Computed values

compound & space group & case & functional & remark & result \\
\hline
SiTe & No. 164 & - & r2SCAN+rVV10 & - & shear modulus G 24 GPa; Young's modulus of elasticity 58 GPa \\
Mo$_2$O$_9$Zn$_3$ & No. 11 & - & r2SCANh & - & theoretical E$_g$^dir 4.32 eV; theoretical band gap with SOC 4.24 eV; D$_{calc}$ 4.33 g cm⁻³; E$_{compound}$ − E$_{competing}$ phases 7 meV/atom \\
Mg$_3$Se$_4$Zn & No. 31 & - & r2SCANh & - & high-frequency dielectric constant 4.53; minimum optical phonon frequency at q = 0 55 cm-1; highest optical phonon frequency for q → 0 including the nonanalytic term 338 cm-1 \\
CrO$_4$Rb$_2$ & No. 62 & - & strained cells' stresses (r2SCAN) & - & longitudinal (P-wave) modulus fed into AMSET 47 GPa \\
spinel ZnGa2O4 & Fd-3m & - & PBEsol & - & average linear CTE at 300 K from full quasi-harmonic PBEsol calculations 7.2 10⁻⁶/K; proportion of the positive thermal expansion contribution cancelled by negative-Grüneisen phonons at 300 K in PBEsol 0.00 % \\
Fe$_3$Zn$_5$ & No. 65 & (100) slab & r2SCAN & - & surface energy σ 1.7 J/m2 \\
AcAlO$_3$ & No. 221 & - & full matrix elements in PBEsol, on HSE06's bands & - & mobility of electrons from a full-matrix-element calculation 93 cm²/Vs \\
Nb$_3$O$_{20}$TaV$_4$ & No. 6 & - & DD-RSH-CAM with spin-orbit coupling & - & theoretical band gap 4.7 eV \\
IrKSi & No. 129 & - & optB86b-vdW & - & volume per atom 23 Å^3/atom \\
Al$_2$GaNi$_5$ & No. 65 & (221) slab, without spin polarization & r2SCAN & - & surface energy σ 1.8 J/m2 \\
BaYAgSe3 & Cmcm & - & HSEsol & - & theoretical band gap 1.9 eV \\
SSc$_2$Si & No. 63 & - & HSE06 & - & theoretical band gap 0.0 eV \\
inverse trirutile Mn$_2$O$_6$Te & No. 136 & - & Boltzmann equation in r2SCAN & - & off-diagonal fraction κ$_{OD}$/κ$_L$ at 300 K (BTE, r2SCAN) 4.00 %; mean relative spectral width of the phonon modes at 300 K from Boltzmann transport theory at the r²SCAN level 1.30 % \\
BCaNi$_4$ & No. 191 & - & r2SCAN & - & net spin moment 0.0 μB per atom \\
HfNbTe$_4$ & No. 164 & - & optB86b-vdW & - & volume per atom 28 Å^3/atom \\
CuNaS$_3$Zr & No. 63 & - & r2SCAN & - & shear modulus G 19 GPa; Young's modulus of elasticity 49 GPa \\
As$_2$HgSn & No. 122 & - & Boltzmann equation in r2SCAN+rVV10 & - & off-diagonal fraction κ$_{OD}$/κ$_L$ at 300 K (BTE, r2SCAN) 8.92 %; mean relative spectral width of the phonon modes at 300 K from Boltzmann transport theory at the r²SCAN level 2.55 % \\
Ag$_2$GeS$_4$Sr & No. 23 & - & r2SCAN+rVV10 & - & bulk elastic modulus 53 GPa \\
AuKSe$_2$ & No. 127 & - & r2SCAN+rVV10 & - & shear modulus G 14 GPa; Young's modulus of elasticity 36 GPa \\
CsMnPrTe$_3$ & No. 63 & - & r2SCAN+rVV10 & - & bulk elastic modulus 20 GPa \\
HgTe$_4$Zn$_3$ & No. 215 & - & r2SCAN & - & EPC constant λ at a p-type doping level of 0.1 holes/atom (r2SCAN) 0.26; r2SCAN logarithmically averaged phonon energy ħω_log at a doping of 0.1 holes per atom 7.7 meV; anisotropic T$_c$ at a doping of 0.1 holes per atom (r2SCAN) 0.0 K; r2SCAN-calculated critical temperature for superconductivity at a hole doping level of 0.1 per atom 0.0 K \\
B$_2$CrTi$_2$ & No. 127 & - & r2SCAN & - & volume per atom 11 Å^3/atom \\
Ba$_2$InNbO$_6$ & No. 225 & - & r2SCAN, harmonic & - & highest lattice vibrational frequency from the r2SCAN meta-GGA 797 cm-1; lowest cell-doubling phonon frequency (r2SCAN, negative if imaginary) 84 cm-1; r2SCAN ratio of the top to the bottom of the first phonon gap (1 if gapless) 1.06; r2SCAN phonon frequency for octahedral tilting (imaginary values given as negative) 64.9 cm-1 \\
TcCo2Ga4 & P4/mmm & - & r2SCAN & - & formation enthalpy -0.2 eV atom⁻¹ \\
Ta$_2$Te & No. 129 & - & Eliashberg theory (on r2SCAN's linear response, with PBEsol's spin-orbit correction) & - & r2SCAN electronic specific heat coefficient γ, including any spin-orbit correction 11.92 mJ/(mol K²); superconducting transition temperature from anisotropic Eliashberg theory in r2SCAN, including any correction for spin-orbit coupling 7.5 K; electron-phonon mass enhancement parameter λ 0.93; superconducting T$_c$ within the isotropic approximation to Eliashberg theory 6.8 K; relative spread of the superconducting gap over the Fermi surface (r2SCAN, with any SOC correction) 23 %; clean-limit London penetration depth (r2SCAN, with any spin-orbit correction) 125 nm \\
Bi$_2$CdSi & No. 122 & (100) slab & r2SCAN+rVV10 & - & surface energy σ 0.5 J/m2 \\
Ba$_9$Ca$_3$Fe$_8$La$_4$O$_{30}$ & No. 1 & - & r2SCAN+U & - & D$_{calc}$ 5.71 g cm⁻³; E$_{compound}$ − E$_{competing}$ phases -2 meV/atom \\
TaW & No. 65 & (010) slab & r2SCAN+rVV10 & - & work function φ 5.0 eV \\
BaRbS$_4$Ta & No. 62 & - & r2SCAN+rVV10 & - & D$_{calc}$ 4.33 g cm⁻³; E$_{compound}$ − E$_{competing}$ phases -28 meV/atom; E$_{coh}$ 5.12 eV atom⁻¹ \\
AlSe & No. 194 & - & a thermal average over PBEsol's bands (fitted to HSE06's, with spin-orbit coupling) & - & m*$_h$,cond (HSE06 bands) 0.557 m_0 \\
Nb$_2$Si & No. 140 & (001) slab & r2SCAN & - & surface energy σ 2.6 J/m2 \\
Al$_3$Co$_4$Ge & No. 47 & - & r2SCAN, for the best-conducting or the mean polarisation & above a zero of ε1 at 1.53 eV that is too damped to count & lowest plasmon energy (best-conducting or mean polarization) 20.62 eV \\